{"formula": "tetragonal Ca2Pd4AuGa3", "sg": "P-4m2", "xc": "r2SCAN", "Re(ε) at 633 nm": -12, "optical dielectric constant (imaginary part, 633 nm)": 14}
{"formula": "monoclinic Ag3Cl3F2", "sg": "Cm", "xc": "HSE06", "calculated minimum direct band gap [eV]": 0.41, "calculated band-gap energy (incl. SOC) [eV]": 0.22, "calculated SOC-corrected minimum direct gap [eV]": 0.39}
{"formula": "triclinic BaFe2F7", "sg": "P-1", "xc": "r²SCAN+U", "Curie–Weiss θ [K]": -69}
{"formula": "triclinic K2PuCl6", "sg": "P-1", "xc": "r²SCAN+rVV10", "electron band mass [m_0]": 29.00}
{"formula": "cubic Ra2ScUO6", "sg": "Fm-3m", "xc": "HSE06", "size of the largest magnetic moment inside any uranium atomic sphere [μ_B]": 0.88}
{"formula": "orthorhombic Mg3Rh3Ga", "sg": "Cmmm", "xc": "r2SCAN", "remark": "metallic, and in good metals electrons carry most of the heat", "Pugh's ratio B/G": 1.87, "longitudinal speed of sound [km s⁻¹]": 5.25, "transverse speed of sound [km s⁻¹]": 2.93, "average elastic wave velocity vm [km s⁻¹]": 3.26, "Debye temperature (ΘD) [K]": 384, "minimum lattice thermal conductivity [W/(m·K)]": 0.96}
{"formula": "triclinic CsNiTc2O8", "sg": "P-1", "xc": "r²SCAN+U", "dNN(Tc–O) [Å]": 1.72, "dNN(Ni–O) [Å]": 2.02, "dNN(Cs–O) [Å]": 3.16}
{"formula": "hexagonal Mg3Ru3Ge2Si", "sg": "P-62m", "xc": "r2SCAN", "remark": "metallic, and in good metals electrons carry most of the heat", "Pugh's ratio B/G": 2.08, "longitudinal speed of sound [km s⁻¹]": 5.92, "transverse speed of sound [km s⁻¹]": 3.21, "average elastic wave velocity vm [km s⁻¹]": 3.58, "Debye temperature (ΘD) [K]": 433, "minimum lattice thermal conductivity [W/(m·K)]": 1.1}